First-principles data

## Sr2FeCuSn4 (space group Amm2), 119Sn Mössbauer spectrum
r2SCAN meta-GGA results
mean isomer shift against CaSnO3 or SnO2: 1.95 mm/s